[r²SCAN] trigonal CdHgSTe [P3m1]: theoretical bandgap = 0.00 eV
[GGA-PBEsol] monoclinic Lu4S5O [Cm]: theoretical bandgap = 1.68 eV
[GGA-PBE] tetragonal TiO2 [P4_2/nmc]: theoretical bandgap = 2.44 eV; vs experimental value: TiO2 (tetragonal): band gap = 3.1 eV
[HSE] α-PbO [P4/nmm]: theoretical bandgap = 1.99 eV; vs experimental value: band gap = 1.92 eV (α-PbO litharge, tetragonal)
[GGA-PBE] tetragonal Ba2SrHf3O9 [P4mm], at the lattice parameters of Ba2SrTi3O9: theoretical bandgap = 3.68 eV
[HSEsol] Ge5Si11 [Pm]: theoretical bandgap = 0.74 eV
[GGA-PBEsol] PtPdNi2Si4 [Pm], +1.5% uniaxial strain along [010]: theoretical bandgap = 0.00 eV
[GGA-PBEsol] monoclinic In6PSb5 [Pm]: theoretical bandgap = 0.00 eV